Simulation summary

formula	case	theory	remark	result
a single Ru adatom on Cu(111) with Pd in a quarter of its top layer	-	RPBE	the same calculation in r2SCAN+rVV10 missed its lab check on metal adatoms; the added element's arrangement is assumed	E_ads (vs. isolated atom, negative = bound) -2.673 eV
L10 PtZn	-	r²SCAN + SOC	not checked against measurements	(ħω_p,a)² 43.2 eV²; ħ²ω_p² (Drude, E ∥ c) 71.6 eV²
Σ5 (310)[001] symmetric tilt grain boundary in diamond-cubic C	-	r²SCAN	-	r_min(C–C) 1.50 Å
a-HfO₂ (6.7 OH/nm²)	reaction O-H* + Ru(EtCp)2 → O-Ru(EtCp)* + EtCpH (Ru(EtCp)2 = bis(ethylcyclopentadienyl)ruthenium), 1.19 nm² periodic slab model	ωB97M-V//r²SCAN+rVV10	r2SCAN+rVV10 missed its lab check on barriers; crowded by its periodic images; one patch of a glass that a learned potential made	reaction barrier from the adsorbed state 2.43 eV